First-principles data

- BiCuSeO [No. 129]: DFT-PBE lowest optical phonon at the zone centre (negative if imaginary) 41.43 cm⁻¹
- SiGe [No. 40]: GFN1-xTB (tight binding) lowest optical phonon at the zone centre (negative if imaginary) 59.10 cm⁻¹
- Sn2GeSi5 [No. 8]: GFN1-xTB (tight binding) lowest optical phonon at the zone centre (negative if imaginary) 21.14 cm⁻¹
- TiLi2Al [No. 225]: PET-OMat-S (machine-learned potential) lowest optical phonon at the zone centre (negative if imaginary) 225.8 cm⁻¹
- CdHgSTe [No. 156], +2% biaxial strain in the (0001) plane, other dimensions held: DFT-PBEsol lowest optical phonon at the zone centre (negative if imaginary) 24.61 cm⁻¹
- InSe [No. 160], +1.5% biaxial strain in the (0001) plane: PBE+D3(BJ) lowest optical phonon at the zone centre (negative if imaginary) 38.97 cm⁻¹
- BiAlSe3 [No. 161]: PBE+D3(BJ) lowest optical phonon at the zone centre (negative if imaginary) 49.36 cm⁻¹
- SbSe3 [No. 123], +5.4% shear strain between [001] and [100]: DFT-r2SCAN lowest optical phonon at the zone centre (negative if imaginary) 42.51 cm⁻¹